Calculated properties

monoclinic hafnium dioxide (P21/c), pair made of substitutional carbon on the oxygen site and substitutional carbon on the oxygen site (CO–CO), charge -2, at a 4-fold site of O and a 3-fold site of O, C1 symmetry, local vibrational mode: the 2nd highest of 2 | r2SCAN meta-GGA (remark: its lab check passed, but had no case like this; may lie within the host's longitudinal optical band) | ω_harm: 833 1/cm
OH-terminated amorphous SiO2 (4.1 OH nm⁻²), band of the symmetric Si-Cl stretch of Cl bonded to Si (mixed with the skeletal bend at SiH bonded to two Cl and O; one mode per cell) at the reacting site before the step O-SiHCl2* + H2O → O-SiHCl(OH)* + HCl (earlier: SiHCl3 binds at O-H and loses Cl as HCl), 1.5 nm² cell | DFT (PBEsol) (remark: such values missed their lab check in r2SCAN+rVV10; one small patch, and a learned potential made the glass; less sure, as it couples to atoms that were held) | harmonic vibrational wavenumber ν̃: 491 1/cm
4H-carborundum, pair made of substitutional chlorine on the carbon site and a silicon-on-carbon antisite defect (ClC–SiC), 4H polytype, charge +1, Cs symmetry, local vibrational mode: the 2nd highest of 3, in a phonon gap | r2SCAN meta-GGA (remark: its lab check passed, but had no case like this; the structure may be metastable in r2SCAN) | ω_harm: 685 1/cm | ω_harm (defect ²⁸Si → ³⁰Si): 675 1/cm
slab of Si(001) with an otherwise unterminated 2×1 surface, band of the Ge-Cl stretch of Cl bonded to Ge (one mode per cell) at the reacting site before the step H* + Cl* → HCl(g) (at neighbouring atoms of two dimers in one row (Si-H and Ge-Cl)), 2.4 nm² cell | r2SCAN+rVV10 | harmonic vibrational wavenumber ν̃: 372 1/cm | harmonic frequency of the deuterated isotopologue (D replacing H): 372 1/cm
(0001)-oriented β-Si3N4 with 6.0 NH2 and 6.0 NH surface species per nm², band of the rock of NH2 bonded to Si (mixed with the Si-N stretch of NH2 bonded to Si; motion of the slab's own bonds; the higher in wavenumber of 2 such; 6 modes per cell) at the reacting site after the step N-MoF5* + NH3 → N-MoF4(NH2)* + HF (earlier: MoF6 binds at N-H and loses F as HF; one surface proton had also moved), 1.5 nm² cell | rev-vdW-DF2 (remark: such values missed their lab check in r2SCAN+rVV10; the product may have lower forms; less sure, as it couples to atoms that were held) | intensity-weighted band center in the harmonic approximation: 856 1/cm
diamond-cubic germanium (Fd-3m), pair made of a substitutional phosphorus atom and hydrogen in an interstitial position (P_Ge–H_i), at the measured lattice, charge 0, C3v symmetry, local vibrational mode: the 3rd highest of 4, 2-fold degenerate | RPBE (remark: the structure may be metastable in r2SCAN) | harmonic frequency calculated in the 64-atom host supercell with one k-point: 329 1/cm
indium gallium zinc oxide (InGaZnO4) (P2/m), pair made of substitutional aluminum on the gallium site and hydrogen in an interstitial position (Al_Ga–H_i), Ga and Zn ordered in rows, charge +1, C1 but nearly Cs symmetry, local vibrational mode: the 2nd highest of 4, a bend or wag of H across its bond to O | r2SCAN meta-GGA | ω_harm: 864 1/cm | harmonic wavenumber after ¹⁶O → ¹⁸O isotopic substitution of one oxygen atom 0.97 Å from the defect's hydrogen: 862 1/cm
corundum (aluminium oxide), pair made of substitutional carbon on the aluminum site and substitutional carbon on the aluminum site (CAl–CAl), charge -4, C1 symmetry, local vibrational mode: the 2nd highest of 5, shared by the defect's C and C | PBEsol at r2SCAN's lattice (remark: its lab check passed, but had no case like this) | ω_harm: 1371 1/cm
gaseous SiBr2I⁻, singlet, anion of: dibromoiodosilyl radical | ωB97X-D3(BJ) | harmonic frequency ω_1 (of 6 modes, lowest first): 81 1/cm | harmonic frequency ω_2 (of 6 modes, lowest first): 85 1/cm | harmonic frequency ω_3 (of 6 modes, lowest first): 122 1/cm | harmonic frequency ω_4 (of 6 modes, lowest first): 303 1/cm | harmonic frequency ω_5 (of 6 modes, lowest first): 334 1/cm | harmonic frequency ω_6 (of 6 modes, lowest first): 358 1/cm